Ga3IrY2 (P63/mmc, hexagonal), Ge-for-Ga substitution (Ge(Ga)), 1-in-18 replacement by r2SCAN -> density of states within about 0.4 eV of the Fermi level 0.528 states/eV per atom
Y5Te (P4/mmm, tetragonal), (110) surface plane, 10.7 Å thick film by r2SCAN -> density of states within about 0.2 eV of the Fermi level 1.425 states/eV per atom
Ni6Sc2Si, (100) slab, approximately 8 Å thick, indexed in the unit cell of the ordered structure by vdW-DF-cx -> work function 3.61 eV
Al4RhGe (I41/amd, tetragonal) by MACE-MPA-0 (machine-learned potential) -> bulk modulus 89 GPa
gallium monoxide (Immm, orthorhombic), (010) surface plane, 4.0 Å thick film by r2SCAN -> ionization energy 5.85 eV
PtRhRu2 (P4mm, tetragonal) by PBEsol -> formation energy 0.00 eV/atom
NiCaGe (P4/nmm, tetragonal), (100) surface plane, 10.3 Å thick film by r2SCAN -> mean distance to the nearest neighbour 2.518 Å, distance between the film's outermost nuclei 8.614 Å, shortest distance between two atoms 2.306 Å
pyrochlore yttrium iridate by HISS -> density of states within about 0.4 eV of the Fermi level 0.196 states/eV per atom
Al6BP7 (R3m, rhombohedral) by r2SCAN+D3(BJ) -> calculated widest gap near the Fermi level 1.345 eV, calculated gap between filled and empty levels 1.345 eV
Al4Ni2HfY (Amm2, orthorhombic), neutral Al-on-Ni antisite (Al(Ni)) (next to 6 Al and 3 Hf), 32-atom simulation cell by r2SCAN -> density of states within about 0.4 eV of the Fermi level 0.346 states/eV per atom
Au3Hf2, (110) slab, approximately 7 Å thick, with Hg on the outermost Au sites by HSE06 -> work function 4.25 eV
In3Al2P2As3 (Imm2), neutral As interstitial, 30-atom cell, from the pure elements by SevenNet-0 (machine-learned potential) -> formation energy 1.75 eV
Na2FrAsS4 (I-42m, tetragonal), (100) surface plane, 7.2 Å thick film by PET-MAD-S 1.6 (machine-learned potential) -> surface energy 0.26 J/m2
Al5CuMn4 (P4/mmm, tetragonal), (110) surface plane, 3.9 Å thick film by MACE-MPA-0 (machine-learned potential) -> surface energy 1.69 J/m2
SnCdAsSb (Cc, monoclinic) by HSE06 -> calculated gap between filled and empty levels 0.156 eV
Co4Fe2CGe2 (I4/mmm, tetragonal), (101) surface plane, 4.1 Å thick film by PBEsol -> mean distance to the nearest neighbour 1.994 Å, distance between the film's outermost nuclei 2.758 Å, shortest distance between two atoms 1.855 Å
ordered Zn0.4Hg0.6Se0.4Te0.6 (Cm, monoclinic) by MACE-MPA-0 (machine-learned potential) -> shear modulus (Hill average) 15.51 GPa, Young's modulus (Hill average) 41.13 GPa, highest zone-centre vibration of the computed cell 185.1 cm⁻¹, energy of mixing from Zn5Se2Te3 and Hg5Se2Te3 in the Imm2 structure 11.03 meV/atom, Poisson's ratio (Hill average) 0.326, longitudinal speed of sound in a polycrystal 2.987 km/s
calcium nitride hydride (R-3m, rhombohedral), (11-20) surface plane, 3.5 Å thick film by HISS -> calculated smallest direct gap 2.349 eV
ZnPt2LaSi (P4/nmm, tetragonal), (100) surface plane, 6.3 Å thick film by PBEsol -> work function 3.84 eV
ordered InP0.75As0.25 (P3m1, trigonal), Si-for-As substitution (Si(As)) (site 1 of 2), 1-in-6 replacement by r2SCAN -> lattice constant a 4.194 Å, lattice constant c 27.71 Å, mean distance from the doped site to its 4 nearest neighbours 2.568 Å, change in volume per atom -0.134 %
Pt3Nb (Pmmn, orthorhombic), (100) surface plane, 6.8 Å thick film by HSE06 -> work function 5.10 eV
PtSn2Hf2Se10, isolated sheet by HSE12 -> electron affinity 4.72 eV
RhFe2Zr3 (P4/mmm, tetragonal), (110) surface plane, 9.0 Å thick film by r2SCAN -> mean distance to the nearest neighbour 2.706 Å, distance between the film's outermost nuclei 7.014 Å, shortest distance between two atoms 2.647 Å
SnAuPd2 (P4/mmm, tetragonal), neutral Pd-on-Au antisite (Pd(Au)), 32-atom supercell, elemental reference states by r2SCAN -> formation energy -0.74 eV
chalcopyrite cadmium germanium phosphide, Si-for-Cd substitution (Si(Cd)), 1-in-10 replacement by PBEsol -> substitution energy 1.59 eV
Cu6Co3TiZr2 (Fmmm, orthorhombic) by PBEsol -> volume 12.7 Å³/atom
Ni6SbTe2 (I4mm, tetragonal), (100) surface plane, 3.8 Å thick film by PBEsol -> density of states within about 0.2 eV of the Fermi level 1.295 states/eV per atom
Ir6VTi5 (Immm, orthorhombic), (001) surface plane, 18.2 Å thick film by vdW-DF-cx -> density of states within about 0.2 eV of the Fermi level 0.891 states/eV per atom
TaBa2As3, (100) slab, around 13 Å in thickness, indices relative to the ordered structure's axes, outermost As exchanged for Bi by r2SCAN -> work function 2.61 eV
Mn7LaO12 (Im-3, cubic), neutral O-site vacancy (V(O)), 40-atom supercell, elemental reference states by BEEF-vdW (remark: doubtful: it includes the strain energy of another functional's geometry) -> formation energy 3.84 eV
SnCoSc2O6 (R3, rhombohedral) by r2SCAN -> largest spin moment on one atom 2.629 μB
Al3PtTi2 (P63/mmc, hexagonal), neutral Al-on-Pt antisite (Al(Pt)), 36-atom simulation cell by PBEsol (remark: doubtful) -> net spin moment of the cell 3.726 μB